compound	system	theory	remark	result
low-density non-crystalline InGaZnO4 (mass density 5.24 g/cm³)	O atom (bonded to 2 In and 1 Ga; 2.74 Å from the defect) at an O vacancy (charge 0; the missing O was bonded to 2 In and 1 Ga; nearest metals In at 1.7 Å, In at 1.8 Å, Ga at 2.2 Å, Ga at 2.9 Å and In at 3.4 Å)	HSE06 on r²SCAN geometries	such values missed their lab check; a learned potential made the glass	C_Q (e²qQ/h) of ¹⁷O 3.93 MHz
amorphous In-Ga-Zn oxide (In:Ga:Zn = 2:1:1)	O atom (bonded to 2 In and 1 Zn at 1.90 to 2.13 Å), defect-free, quenched sample 3	r²SCAN	such values missed their lab check; a learned potential made the glass	C_Q (e²qQ/h) of ¹⁷O 5.39 MHz; η (EFG) 0.88
amorphous In-Ga-Zn oxide (In:Ga:Zn = 4:2:3)	O atom (bonded to 1 In, 1 Ga and 2 Zn at 1.87 to 2.20 Å), defect-free, quenched sample 4	r²SCAN with semicore states	such values missed their lab check; a learned potential made the glass; the sign means little, as η is near 1	C_Q (e²qQ/h) of ¹⁷O -2.14 MHz